| Crystal | Symmetry | System | Functional | Result |
|---|---|---|---|---|
| AgCuGa2Se4 | I-42m | - | DFT-PBEsol | elastic stiffness coefficient c44 32.28 GPa; ν_H 0.342; isotropic aggregate V_P 4.114 km s⁻¹; shear sound speed (polycrystalline) 2.017 km s⁻¹; Debye temperature Θ_D from the average sound velocity 237.6 K |
| ZrGeSb | No. 129 | [001] axis strained uniaxially by -1% | DFT-r2SCAN | strain averaged over the two transverse directions 0.226 % |
| Bi2Si2O7 | No. 12 | - | DFT-r2SCAN | ΔH_f -2.2 eV atom⁻¹ |
| In3GaAl2Sb6 | No. 156 | - | DFT-r2SCAN | V/N 32 Å^3/atom |